{"formula": "In2O3", "case": "Co hopping between interstitial positions, bixbyite, doubly positive, unpaired electrons: 3", "xc": "RPA+ on r2SCAN's orbitals", "remark": "this method missed its lab check", "migration barrier (in all three dimensions) [eV]": 0.88}